Simulation summary

crystal & space group & system & method & remark & WF [eV] \\
\hline
Pd5Au7 & - & (100) film, about 13 Å thick ({10-12} on the underlying hexagonal axes), with Ag for the outermost Au & PBEsol & - & 5.06 \\
As2Te3 & - & Cl substituting for Te (3-fold site) in a sheet, 4.76% Cl & LDA & doubtful & 4.59 \\
Cu2Zn3 & Fdd2, No. 43 & (010) surface plane, film thickness 9.2 Å & PBEsol & - & 4.49 \\
ordered Hf0.4Zr0.6N & I4/mmm, No. 139 & (110) surface plane, film thickness 9.1 Å & HSE06 & doubtful & 1.83 \\
Tb2Fe2CSi2 & C2/m & (010) surface, 7.8 Å film & PBEsol & - & 3.98 \\
molybdenum monoarsenide (MoAs) & P-6m2, No. 187 & (11-20) surface plane, film thickness 5.0 Å & PBEsol & - & 4.63 \\
SrMg2Ag4 & I4/mmm & (100) surface, 7.2 Å film & r²SCAN & - & 3.89 \\
PtPd3Au2 & P4/mmm, No. 123 & (110) surface plane, film thickness 11.9 Å & r²SCAN & - & 5.29 \\